At the PET-OMAD-S (machine-learned potential) level, the (001) surface of Au5Zn2Al2 (C2/m) (10.4 Å film) shows a surface energy γ of 0.8 J/m2.
At the vdW-DF level, the (100) surface of PbO2 (I4/m) (11.2 Å film) (remark: doubtful: it includes the strain energy of another functional's geometry) shows a surface energy γ of 0.5 J/m2.
According to PET-MAD-S 1.6 (machine-learned potential), a (11-20)-oriented Al3Cu2Ag3 surface (R3m, no. 160) (7.1 Å thick film) has a surface energy γ of 1.2 J/m2.
At the GGA-PBEsol level, a (100)-oriented InPd7Ge2 surface (I4/mmm, no. 139) (6.0 Å thick film) shows a surface energy γ of 1.5 J/m2.
At the r²SCAN level, a (101)-oriented Pd5Rh surface (P4/mmm, no. 123) (10.6 Å thick film) shows a surface energy γ of 1.9 J/m2.
At the MEAM (force field) level, the (100) surface of Co3Pt (I4/mmm) (5.4 Å film) shows a surface energy γ of 2.3 J/m2.
According to GGA-PBEsol, a (110)-oriented Al3Co2Ru surface (P4/mmm, no. 123) (4.1 Å thick film) has a surface energy γ of 2.6 J/m2.
According to TM, a (110)-oriented Ir2HfSc surface (P4/mmm, no. 123) (11.0 Å thick film) (remark: doubtful: it includes the strain energy of another functional's geometry) has a surface energy γ of 2.3 J/m2.
According to HSE, a (100)-oriented UPTe surface (I4/mmm, no. 139) (6.0 Å thick film) (remark: doubtful: it includes the strain energy of another functional's geometry) has a surface energy γ of 0.7 J/m2.
At the MACE-MPA-0 (machine-learned potential) level, a (101)-oriented SnRu5Hf4 surface (P4/mmm, no. 123) (9.5 Å thick film) shows a surface energy γ of 2.5 J/m2.
According to r²SCAN+rVV10, a (0001)-oriented Ni3Mn surface (P63/mmc, no. 194) (8.1 Å thick film) has a surface energy γ of 2.4 J/m2.
According to GGA-PBEsol, a (100)-oriented Zr4N5 surface (I4/m, no. 87) (10.8 Å thick film) has a surface energy γ of 1.5 J/m2.
At the HISS level, the (110) surface of Cd2OSe (I-42d) (7.9 Å film) (remark: doubtful: it includes the strain energy of another functional's geometry) shows a surface energy γ of 0.5 J/m2.
At the HSE level, a (110)-oriented SbPS4 surface (C2221, no. 20) (5.4 Å thick film) shows a surface energy γ of 0.0 J/m2.
According to GGA-PBEsol, a (101)-oriented Cu4La3P4O2 surface (I4/mmm, no. 139) (11.8 Å thick film) has a surface energy γ of 1.1 J/m2.
At the r²SCAN level, the (11-20) surface of BaRhTeO6 (P312) (7.8 Å film) shows a surface energy γ of 1.1 J/m2.
At the r²SCAN+D3(BJ)-ATM level, a (001)-oriented AlBiTe3 surface (P21/m, no. 11) (21.4 Å thick film) shows a surface energy γ of 0.4 J/m2.
At the SCAN+rVV10 level, a (11-20)-oriented In4ZnP4S surface (R3m, no. 160) (8.2 Å thick film) (remark: doubtful: it includes the strain energy of another functional's geometry) shows a surface energy γ of 0.7 J/m2.
According to PET-OMat-S (machine-learned potential), the (010) surface of Ta4TiC5 (Immm) (8.8 Å film) has a surface energy γ of 1.2 J/m2.
According to r²SCAN+SOC, a (110)-oriented TiTe4 surface (P4/mcc, no. 124) (18.2 Å thick film) (remark: doubtful: it includes the strain energy of another functional's geometry) has a surface energy γ of 0.1 J/m2.
At the r²SCAN level, a (010)-oriented TaTiO4 surface (P2/c, no. 13) (11.3 Å thick film) shows a surface energy γ of 1.4 J/m2.
At the LDA level, a (11-20)-oriented Zn2BeSeTe2 surface (P3m1, no. 156) (8.2 Å thick film) (remark: doubtful: it includes the strain energy of another functional's geometry) shows a surface energy γ of 0.5 J/m2.
At the HISS level, a (10-10)-oriented Al2InC surface (P63/mmc, no. 194) (5.4 Å thick film) (remark: doubtful: it includes the strain energy of another functional's geometry) shows a surface energy γ of 1.0 J/m2.
At the EAM (force field) level, a (110)-oriented NiWTi2 surface (P4/mmm, no. 123) (10.9 Å thick film) shows a surface energy γ of 1.8 J/m2.